Simulation summary

According to DFT-r2SCAN, SrPtZn2Sn [Imm2] has an absorption cross section per particle volume (C$_{abs}$/V) for a small sphere immersed in water, 400 to 700 nm of 24 μm²/μm³ and an absorption cross section per particle volume (C$_{abs}$/V) for a small sphere immersed in water, 700 to 1350 nm of 4.6 μm²/μm³.
At the DFT-r2SCAN level, La2Au2Si3 [Cmcm] shows an absorption cross section per particle volume (C$_{abs}$/V) for a small sphere immersed in water, 400 to 700 nm of 14 μm²/μm³ and an absorption cross section per particle volume (C$_{abs}$/V) for a small sphere immersed in water, 700 to 1350 nm of 4.6 μm²/μm³.
According to DFT-r2SCAN, cubic ScZrNiZn [F-43m] has an absorption cross section per particle volume (C$_{abs}$/V) for a small sphere immersed in water, 400 to 700 nm of 15 μm²/μm³ and an absorption cross section per particle volume (C$_{abs}$/V) for a small sphere immersed in water, 700 to 1350 nm of 8.2 μm²/μm³.
At the DFT-r2SCAN level, monoclinic Rh$_4$Zn$_5$Ge [C2/m] shows an absorption cross section per particle volume (C$_{abs}$/V) for a small sphere immersed in water, 400 to 700 nm of 18 μm²/μm³ and an absorption cross section per particle volume (C$_{abs}$/V) for a small sphere immersed in water, 700 to 1350 nm of 5.6 μm²/μm³.
At the DFT-r2SCAN level, hexagonal Sc$_6$IrAs$_2$ [P-62m] shows an absorption cross section per particle volume (C$_{abs}$/V) for a small sphere immersed in water, 400 to 700 nm of 17 μm²/μm³ and an absorption cross section per particle volume (C$_{abs}$/V) for a small sphere immersed in water, 700 to 1350 nm of 5.6 μm²/μm³.
At the DFT-r2SCAN level, orthorhombic HfNbB$_3$ [Cmcm] shows an absorption cross section per particle volume (C$_{abs}$/V) for a small sphere immersed in water, 400 to 700 nm of 13 μm²/μm³ and an absorption cross section per particle volume (C$_{abs}$/V) for a small sphere immersed in water, 700 to 1350 nm of 5.0 μm²/μm³.
At the DFT-r2SCAN level, orthorhombic Ti$_3$Rh$_4$In [Pmma] shows an absorption cross section per particle volume (C$_{abs}$/V) for a small sphere immersed in water, 400 to 700 nm of 8.6 μm²/μm³ and an absorption cross section per particle volume (C$_{abs}$/V) for a small sphere immersed in water, 700 to 1350 nm of 5.7 μm²/μm³.
At the DFT-r2SCAN level, Zr2Pd4Cu3 [C2/m] shows an absorption cross section per particle volume (C$_{abs}$/V) for a small sphere immersed in water, 400 to 700 nm of 12 μm²/μm³ and an absorption cross section per particle volume (C$_{abs}$/V) for a small sphere immersed in water, 700 to 1350 nm of 5.4 μm²/μm³.
According to DFT-r2SCAN, cubic ZrFe$_4$Pt [F-43m] has an absorption cross section per particle volume (C$_{abs}$/V) for a small sphere immersed in water, 400 to 700 nm of 14 μm²/μm³ and an absorption cross section per particle volume (C$_{abs}$/V) for a small sphere immersed in water, 700 to 1350 nm of 3.4 μm²/μm³.
According to DFT-r2SCAN, tetragonal La$_4$AgIn$_3$ [P4/mmm] has an absorption cross section per particle volume (C$_{abs}$/V) for a small sphere immersed in water, 400 to 700 nm of 20 μm²/μm³ and an absorption cross section per particle volume (C$_{abs}$/V) for a small sphere immersed in water, 700 to 1350 nm of 5.1 μm²/μm³.
At the DFT-r2SCAN level, rhombohedral YScSeS [R3m] shows an absorption cross section per particle volume (C$_{abs}$/V) for a small sphere immersed in water, 400 to 700 nm of 32 μm²/μm³ and an absorption cross section per particle volume (C$_{abs}$/V) for a small sphere immersed in water, 700 to 1350 nm of 6.4 μm²/μm³.
At the DFT-r2SCAN level, orthorhombic NaPtPb$_2$ [Cmcm] shows an absorption cross section per particle volume (C$_{abs}$/V) for a small sphere immersed in water, 400 to 700 nm of 20 μm²/μm³ and an absorption cross section per particle volume (C$_{abs}$/V) for a small sphere immersed in water, 700 to 1350 nm of 6.1 μm²/μm³.